Simulation summary

Q: What does r²SCAN give for the point defect V_Ni^× in orthorhombic Ni2LaAsN [Cmcm, #63] (Ni-rich conditions)?
A: The formation energy is 0.90 eV.

Task: estimate the r2SCAN+rVV10 result for the point defect V_La^× in tetragonal La2Sb [I4/mmm, #139] (Wyckoff position 4c at (0, 0.5, 0), La-rich limit).
Answer: formation energy 0.69 eV